Computed values

TiTaMo2 (Cmcm), (001) surface, 4.5 Å film by DFT-HSE06 (remark: doubtful: it includes the strain energy of another functional's geometry) → specific surface energy 2.7 J/m^2
Cu2O (P43212), (101) surface, 7.0 Å film by DFT-HSE06 (remark: doubtful: it includes the strain energy of another functional's geometry) → specific surface energy 0.4 J/m^2
intermetallic Mn4Fe2PtNi3 (110) (P4mm, no. 99), 4.0 Å slab by PET-OMat-S (machine-learned potential) → specific surface energy 1.9 J/m^2
SrRuSi3 (I4mm), (100) surface, 8.4 Å film by DFT-PBEsol → specific surface energy 1.2 J/m^2
intermetallic BaY3Ru (001) (Pmma, no. 51), 13.3 Å slab by DFT-PBEsol → specific surface energy 0.6 J/m^2
cesium scandium cadmium chloride CsScCdCl6 (P312, no. 149), (11-20)-oriented surface, 10.0 Å slab by DFT-PBEsol → specific surface energy 0.2 J/m^2
AuAl (P63/mcm), (0001) surface, 9.5 Å film by EAM (force field) → specific surface energy 0.9 J/m^2
intermetallic V2CuGa (010) (P21/m, no. 11), 6.2 Å slab by PET-MAD-S 1.6 (machine-learned potential) → specific surface energy 2.1 J/m^2
intermetallic BaZnAl3 (100) (I-4m2, no. 119), 11.2 Å slab by r2SCAN+SOC (remark: doubtful: it includes the strain energy of another functional's geometry) → specific surface energy 0.9 J/m^2
Sc4Ru3Si (P4/mmm), (110) surface, 6.9 Å film by SG4 (remark: doubtful: it includes the strain energy of another functional's geometry) → specific surface energy 2.1 J/m^2
cesium lithium iodide CsLiI2 (P4/nmm, no. 129), (001)-oriented surface, 10.5 Å slab by PBEsol+SOC → specific surface energy 0.1 J/m^2
intermetallic Ba2SrAg (100) (Pnma, no. 62), 8.5 Å slab by DFT (LDA) (remark: doubtful: it includes the strain energy of another functional's geometry) → specific surface energy 0.5 J/m^2